Relaxed structures from a DFT study of interstitial Li at the In core of the perfect 60° dislocation in InP (F-43m)

They can include metastable forms and reference structures, such as a clean host or a free molecule. Learned potentials proposed many of the starting structures, and made any amorphous part.

The defect in the dipole's cell (In288LiP288, charge -3), relaxed in r2SCAN:
577
Lattice="19.6787 -20.5315 -0.9592 23.5939 20.5315 0.4259 0 0 16.707" pbc="T T T"
P 25.734 -0.452 -0.291
In 28.089 0.475 -0.294
P 23.929 -3.836 -0.054
In 19.047 -2.969 -0.062
P 16.706 -3.879 0.041
In 26.346 -2.963 -0.044
P 21.705 -7.25 0.126
P 29.09 -7.162 0.139
In 24.113 -6.393 0.094
P 31.579 -3.517 0.09
P 21.52 -17.519 0.196
In 23.973 -16.646 0.195
P 24.136 -14.077 0.22
In 26.581 -13.239 0.228
P 26.641 -10.653 0.192
In 21.768 -9.809 0.199
In 29.076 -9.769 0.219
In 16.899 -6.42 0.207
In 31.516 -6.16 0.191
P 11.42 -0.634 0.238
In 16.781 -16.689 0.252
P 16.938 -14.13 0.331
In 19.327 -13.241 0.257
P 19.37 -10.682 0.259
In 34.232 -2.816 0.347
In 14.61 -9.858 0.395
P 14.545 -7.324 0.406
In 12.06 -3.089 0.449
P 12.236 -10.721 0.535
P 42.189 -0.464 0.529
P 35.025 -0.364 0.527
In 37.475 0.417 0.542
In 9.82 -6.621 0.641
P 7.405 -7.333 0.769
P 9.8 -4.129 0.796
P 37.991 2.947 0.753
In 5.356 -2.923 0.925
In 31.509 0.774 0.897
In 35.839 7.286 0.886
In 33.429 4.034 0.967
P 33.429 6.557 1.013
P 6.051 -0.438 1.134
In 1.347 0.476 1.077
In 31.009 10.676 1.119
In 8.578 0.394 1.161
P 9.213 2.91 1.193
P 31.048 3.289 1.287
In 11.793 3.623 1.283
P 11.769 6.27 1.26
In 14.184 7.23 1.328
In 28.648 7.365 1.263
P 14.201 9.843 1.257
P 28.603 9.896 1.251
In 16.642 10.684 1.319
In 23.876 10.701 1.326
P 16.726 13.259 1.297
P 23.944 13.26 1.344
In 19.168 14.107 1.347
In 26.334 14.172 1.304
In 26.46 3.88 1.426
P 19.106 6.396 1.399
P 26.295 6.432 1.352
In 21.513 7.258 1.397
P 21.477 9.82 1.351
P 19.406 16.665 1.392
P 26.541 16.721 1.386
In 21.859 17.556 1.413
P 14.913 -0.553 1.473
P 16.847 2.963 1.459
P 24.102 2.974 1.524
In 19.258 3.83 1.5
In 17.252 0.41 1.644
P 22.137 -0.457 1.749
In 24.504 0.437 1.753
P 29.367 -0.305 1.868
P 20.274 -3.846 2.047
In 22.66 -2.981 2.01
P 27.689 -3.765 2.077
In 15.495 -3.005 2.111
In 30.127 -2.779 2.116
P 25.375 -7.225 2.194
In 20.478 -6.397 2.208
In 27.8 -6.337 2.21
P 17.94 -17.559 2.329
In 20.349 -16.652 2.29
P 20.52 -14.092 2.338
In 22.934 -13.22 2.308
P 22.988 -10.655 2.289
P 30.273 -10.704 2.319
In 25.41 -9.796 2.273
P 18.1 -7.278 2.296
P 32.724 -7.14 2.296
In 15.774 -13.255 2.43
In 18.172 -9.828 2.352
In 35.203 -6.373 2.417
P 35.404 -3.813 2.431
P 15.794 -10.71 2.471
In 13.352 -6.49 2.509
P 13.217 -3.966 2.516
In 37.911 -2.979 2.525
In 11.035 -9.926 2.641
P 38.658 -0.494 2.587
In 41.074 0.435 2.619
In 33.777 0.608 2.636
P 11.007 -7.412 2.711
In 6.28 -6.438 2.874
In 8.774 -3.171 2.913
In 36.883 3.877 2.853
P 6.372 -3.9 2.995
P 34.518 3.073 3.014
P 36.989 6.419 2.959
In 32.241 7.344 3.127
P 2.465 -0.414 3.171
In 4.928 0.474 3.216
P 5.481 3.006 3.243
P 32.207 9.869 3.189
P 9.527 -0.728 3.279
In 7.988 3.81 3.276
P 8.102 6.396 3.281
P 29.84 6.57 3.347
In 10.566 7.209 3.334
In 13 10.775 3.33
In 27.429 10.75 3.34
In 13.555 0.265 3.438
P 13.133 2.85 3.396
In 29.93 4.045 3.412
P 15.444 6.382 3.435
In 25.106 7.282 3.442
P 17.855 9.818 3.419
P 25.056 9.838 3.41
In 20.276 10.677 3.438
P 20.357 13.241 3.438
P 27.47 13.288 3.38
In 22.773 14.124 3.438
P 27.618 3.043 3.548
In 15.549 3.794 3.515
P 22.721 6.403 3.492
In 17.87 7.244 3.476
P 23.01 16.681 3.497
In 25.427 17.607 3.485
P 20.506 2.974 3.609
In 22.893 3.846 3.596
P 18.523 -0.455 3.776
In 20.896 0.429 3.8
In 28.003 0.52 3.844
P 25.702 -0.469 3.888
Li 31.041 0.817 3.927
P 23.928 -3.838 4.124
In 19.044 -2.973 4.115
In 26.349 -2.976 4.135
P 16.703 -3.884 4.218
P 21.705 -7.25 4.302
P 29.09 -7.163 4.315
In 24.112 -6.395 4.271
P 31.592 -3.535 4.251
P 21.518 -17.518 4.375
In 16.785 -16.686 4.427
In 23.971 -16.646 4.373
P 24.135 -14.077 4.397
In 19.33 -13.24 4.432
In 26.58 -13.239 4.405
P 19.371 -10.682 4.435
P 26.641 -10.654 4.369
In 21.768 -9.81 4.376
In 29.076 -9.771 4.394
In 16.894 -6.425 4.384
In 31.52 -6.174 4.36
P 11.421 -0.634 4.415
P 16.941 -14.128 4.505
In 34.245 -2.867 4.517
P 35.137 -0.438 4.545
In 14.601 -9.869 4.571
P 14.54 -7.333 4.583
In 12.06 -3.088 4.626
P 12.226 -10.742 4.711
P 42.175 -0.457 4.72
In 37.554 0.426 4.666
In 9.819 -6.62 4.817
P 7.404 -7.331 4.944
P 37.993 2.959 4.925
P 9.8 -4.129 4.973
In 5.356 -2.925 5.103
In 33.401 3.979 5.127
In 35.818 7.26 5.065
P 33.409 6.511 5.195
P 6.053 -0.439 5.308
In 8.579 0.392 5.336
In 1.338 0.478 5.262
In 31.009 10.677 5.293
P 9.214 2.909 5.369
P 31.08 3.033 5.445
P 11.769 6.27 5.436
In 28.637 7.39 5.423
P 14.2 9.845 5.436
P 28.598 9.914 5.419
In 11.793 3.623 5.46
P 26.293 6.433 5.532
In 14.184 7.231 5.506
P 21.478 9.819 5.528
In 16.64 10.689 5.499
In 23.878 10.699 5.503
P 16.721 13.266 5.478
P 23.945 13.258 5.52
In 19.166 14.108 5.527
In 26.336 14.166 5.482
P 16.849 2.963 5.637
In 26.445 3.88 5.637
P 19.107 6.395 5.576
In 21.514 7.257 5.577
P 19.406 16.665 5.573
P 26.542 16.717 5.562
In 21.858 17.561 5.59
P 14.915 -0.552 5.652
P 24.089 2.973 5.704
In 19.261 3.829 5.679
In 17.255 0.41 5.824
P 22.126 -0.46 5.923
P 29.358 -0.385 5.922
In 24.489 0.436 5.943
P 20.273 -3.847 6.223
In 22.659 -2.982 6.188
P 27.677 -3.785 6.258
In 15.495 -3.005 6.288
In 30.129 -2.842 6.278
P 25.369 -7.233 6.371
In 20.477 -6.398 6.384
In 27.793 -6.353 6.39
P 17.932 -17.562 6.508
In 20.343 -16.654 6.469
P 20.516 -14.094 6.516
In 22.931 -13.224 6.486
P 22.985 -10.658 6.466
P 30.273 -10.702 6.496
In 18.173 -9.827 6.527
In 25.407 -9.803 6.451
P 18.099 -7.278 6.472
P 32.723 -7.133 6.477
In 15.779 -13.252 6.605
P 15.795 -10.707 6.647
In 35.201 -6.364 6.603
P 35.403 -3.799 6.627
In 13.353 -6.49 6.684
P 13.218 -3.967 6.692
In 37.911 -2.967 6.7
In 34.171 0.551 6.664
In 11.035 -9.926 6.815
P 38.609 -0.474 6.789
In 41.041 0.434 6.812
In 31.477 0.723 6.812
P 11.007 -7.412 6.886
In 36.891 3.885 7.037
In 6.28 -6.44 7.052
In 8.773 -3.172 7.09
P 36.995 6.425 7.136
P 6.371 -3.902 7.172
P 34.529 3.078 7.185
P 2.475 -0.416 7.343
In 32.236 7.345 7.298
In 4.933 0.474 7.39
P 5.483 3.008 7.419
P 32.208 9.87 7.362
P 9.526 -0.729 7.457
In 7.99 3.811 7.452
In 29.933 4.05 7.489
P 8.103 6.397 7.458
P 29.834 6.575 7.48
In 10.566 7.211 7.511
In 27.435 10.74 7.525
In 13 10.78 7.508
In 13.554 0.264 7.615
P 13.133 2.849 7.572
P 15.444 6.381 7.612
In 25.11 7.284 7.623
P 17.856 9.815 7.594
P 25.057 9.839 7.59
In 20.276 10.676 7.615
P 20.358 13.239 7.614
P 27.471 13.281 7.561
In 22.773 14.124 7.614
P 27.652 2.98 7.701
In 15.549 3.793 7.692
P 22.725 6.402 7.672
In 17.87 7.242 7.653
P 23.01 16.68 7.673
In 25.427 17.606 7.66
P 20.507 2.974 7.79
In 22.894 3.844 7.782
P 18.53 -0.452 7.956
P 25.71 -0.468 8.046
In 20.905 0.429 7.985
In 28.07 0.435 7.986
P 23.923 -3.843 8.301
In 19.046 -2.97 8.292
In 26.34 -2.974 8.315
In 24.109 -6.399 8.448
P 16.705 -3.88 8.395
P 31.587 -3.518 8.435
P 21.521 -17.518 8.55
In 23.973 -16.645 8.549
P 26.642 -10.654 8.546
P 21.702 -7.253 8.479
P 29.092 -7.163 8.494
In 31.519 -6.16 8.542
In 16.777 -16.689 8.607
P 24.137 -14.077 8.573
In 19.326 -13.242 8.61
In 26.581 -13.239 8.582
P 19.368 -10.684 8.612
In 21.766 -9.812 8.553
In 29.077 -9.77 8.572
In 16.898 -6.42 8.561
P 11.42 -0.635 8.592
P 16.937 -14.131 8.684
In 14.61 -9.858 8.749
In 34.248 -2.812 8.702
P 14.544 -7.324 8.76
In 12.059 -3.09 8.802
P 12.235 -10.72 8.888
P 42.193 -0.463 8.883
P 35.056 -0.369 8.878
In 37.491 0.412 8.896
In 9.819 -6.624 8.993
P 7.404 -7.337 9.12
P 9.8 -4.131 9.149
P 37.986 2.947 9.108
In 35.838 7.287 9.24
In 5.355 -2.924 9.279
In 33.432 4.027 9.313
In 1.349 0.477 9.432
P 33.431 6.554 9.366
P 6.05 -0.438 9.487
In 8.577 0.394 9.513
P 9.213 2.91 9.546
In 31.008 10.671 9.469
In 31.408 0.833 9.63
P 31.033 3.352 9.637
In 11.793 3.624 9.637
P 11.769 6.27 9.613
In 28.66 7.341 9.601
P 14.201 9.843 9.612
P 28.607 9.877 9.595
P 26.304 6.413 9.701
In 14.183 7.23 9.682
P 21.477 9.82 9.706
In 16.642 10.684 9.674
In 23.877 10.7 9.681
P 16.725 13.26 9.652
P 23.943 13.26 9.698
In 19.167 14.108 9.702
In 26.334 14.171 9.656
P 19.405 16.666 9.747
P 26.541 16.72 9.739
P 14.916 -0.551 9.828
P 16.85 2.964 9.814
In 26.481 3.857 9.782
P 19.107 6.396 9.753
In 21.514 7.257 9.753
In 21.858 17.557 9.768
P 24.113 2.968 9.877
In 19.261 3.83 9.857
In 17.256 0.411 10.001
P 22.152 -0.453 10.105
In 24.528 0.43 10.12
P 29.261 -0.378 10.157
P 20.275 -3.844 10.401
P 27.682 -3.78 10.432
In 22.66 -2.979 10.365
P 25.37 -7.232 10.548
In 15.495 -3.004 10.465
In 30.125 -2.799 10.46
In 20.349 -16.651 10.644
P 22.986 -10.657 10.642
In 25.408 -9.801 10.627
P 18.101 -7.277 10.649
In 20.479 -6.396 10.561
In 27.793 -6.346 10.565
P 17.94 -17.558 10.681
P 20.519 -14.092 10.692
In 22.933 -13.222 10.662
P 30.272 -10.705 10.673
In 18.173 -9.827 10.705
P 32.722 -7.138 10.651
In 15.775 -13.255 10.784
P 15.795 -10.708 10.824
In 35.201 -6.373 10.773
P 35.404 -3.814 10.791
In 13.353 -6.488 10.862
P 13.218 -3.965 10.87
In 37.909 -2.978 10.881
P 38.67 -0.497 10.944
In 11.036 -9.923 10.995
In 41.081 0.435 10.976
In 33.816 0.614 10.985
P 11.008 -7.409 11.064
In 6.281 -6.44 11.226
In 36.878 3.878 11.209
P 6.373 -3.901 11.347
In 8.774 -3.171 11.266
P 36.989 6.42 11.312
P 34.508 3.087 11.378
P 2.466 -0.415 11.526
In 32.237 7.346 11.478
P 32.209 9.872 11.541
P 9.528 -0.728 11.632
In 4.928 0.473 11.57
P 5.481 3.006 11.597
In 7.988 3.81 11.629
P 8.102 6.396 11.635
P 13.134 2.851 11.749
P 29.835 6.581 11.703
In 10.565 7.209 11.688
In 27.435 10.741 11.685
In 12.998 10.777 11.684
P 27.472 13.282 11.729
In 13.556 0.266 11.791
In 29.929 4.053 11.777
P 15.444 6.383 11.789
P 22.728 6.4 11.844
In 17.87 7.245 11.83
In 25.116 7.273 11.79
P 17.855 9.819 11.773
P 25.061 9.831 11.76
In 20.276 10.678 11.792
P 20.357 13.242 11.792
In 22.772 14.125 11.792
In 25.427 17.606 11.838
P 27.637 3.019 11.903
In 15.549 3.795 11.869
In 22.906 3.843 11.949
P 23.01 16.682 11.852
P 20.516 2.975 11.963
P 18.532 -0.451 12.131
P 25.756 -0.441 12.245
In 20.909 0.429 12.156
In 28.109 0.507 12.215
P 23.933 -3.832 12.476
In 19.046 -2.97 12.469
In 26.35 -2.955 12.485
In 24.113 -6.389 12.623
P 16.705 -3.88 12.571
P 31.583 -3.531 12.608
P 21.518 -17.518 12.728
In 23.972 -16.646 12.727
P 26.64 -10.655 12.723
In 21.769 -9.808 12.729
In 29.075 -9.772 12.748
P 21.706 -7.248 12.656
P 29.088 -7.166 12.669
In 16.897 -6.421 12.737
In 31.516 -6.17 12.715
In 16.786 -16.686 12.779
P 24.135 -14.078 12.751
In 19.33 -13.239 12.786
In 26.58 -13.24 12.759
P 19.371 -10.681 12.789
P 11.421 -0.632 12.768
P 16.941 -14.127 12.859
In 14.607 -9.862 12.925
P 14.544 -7.327 12.936
In 34.235 -2.864 12.871
P 35.131 -0.436 12.912
In 12.061 -3.086 12.979
In 37.552 0.422 13.013
P 12.232 -10.729 13.065
P 42.176 -0.458 13.079
In 9.82 -6.618 13.171
P 7.405 -7.328 13.297
P 9.8 -4.126 13.327
P 37.994 2.956 13.276
In 35.827 7.275 13.417
In 5.356 -2.926 13.455
In 33.402 4.015 13.489
P 33.417 6.542 13.55
In 1.338 0.477 13.618
In 31.01 10.68 13.645
P 6.053 -0.44 13.661
In 8.58 0.392 13.69
P 9.214 2.909 13.723
P 31.059 3.171 13.845
In 11.793 3.624 13.813
P 11.769 6.271 13.79
In 28.634 7.399 13.776
P 14.2 9.846 13.79
P 28.598 9.922 13.773
P 16.72 13.266 13.834
In 26.339 14.163 13.832
P 19.11 6.395 13.928
P 26.298 6.426 13.885
In 14.183 7.232 13.859
In 21.518 7.256 13.927
P 21.48 9.819 13.88
In 16.64 10.689 13.853
In 23.881 10.697 13.852
P 23.946 13.257 13.871
In 19.165 14.108 13.881
P 19.405 16.665 13.928
P 26.543 16.714 13.914
In 21.857 17.561 13.945
P 14.917 -0.55 14.004
P 16.852 2.964 13.989
In 19.264 3.83 14.028
In 26.466 3.87 13.987
P 24.104 2.973 14.059
In 17.257 0.412 14.175
P 22.146 -0.453 14.28
P 29.305 -0.397 14.341
In 24.518 0.436 14.289
In 22.662 -2.977 14.539
P 20.277 -3.843 14.577
P 27.677 -3.784 14.608
In 15.497 -3.002 14.641
In 30.129 -2.837 14.643
P 25.368 -7.232 14.724
In 20.48 -6.394 14.738
In 27.791 -6.35 14.741
In 31.501 0.753 14.652
In 20.343 -16.654 14.821
In 22.931 -13.223 14.839
P 22.985 -10.658 14.819
In 25.406 -9.802 14.804
P 18.102 -7.275 14.826
P 32.72 -7.131 14.832
P 17.932 -17.563 14.86
P 20.516 -14.094 14.869
P 30.273 -10.702 14.851
In 18.175 -9.825 14.882
In 15.782 -13.25 14.959
P 15.797 -10.705 15.001
In 13.355 -6.487 15.038
In 35.198 -6.362 14.957
P 13.219 -3.963 15.046
P 35.397 -3.796 14.982
In 34.177 0.588 15.032
In 37.907 -2.968 15.054
P 38.597 -0.472 15.144
In 11.04 -9.919 15.17
P 11.01 -7.406 15.24
In 41.033 0.434 15.166
In 6.281 -6.44 15.405
In 8.773 -3.171 15.444
In 36.902 3.888 15.388
P 6.372 -3.901 15.526
P 34.533 3.103 15.542
P 36.998 6.428 15.488
P 2.476 -0.418 15.698
In 4.934 0.474 15.744
In 32.238 7.362 15.654
P 32.211 9.885 15.718
P 9.526 -0.728 15.811
P 5.483 3.007 15.773
In 7.99 3.811 15.805
P 8.103 6.397 15.812
P 13.133 2.85 15.925
In 29.939 4.112 15.903
P 29.828 6.624 15.854
In 10.566 7.211 15.865
P 17.857 9.815 15.946
P 25.057 9.841 15.941
In 27.434 10.744 15.88
In 12.999 10.782 15.862
P 27.471 13.284 15.915
In 13.554 0.265 15.967
In 15.549 3.794 16.044
P 15.444 6.381 15.964
P 22.725 6.404 16.024
In 17.87 7.242 16.004
In 25.11 7.287 15.97
In 20.278 10.675 15.966
P 20.36 13.238 15.966
In 22.775 14.122 15.965
P 23.012 16.678 16.025
In 25.429 17.604 16.012
P 20.508 2.975 16.14
P 27.664 3.01 16.075
In 22.895 3.846 16.128
P 18.529 -0.451 16.307
In 20.904 0.431 16.33
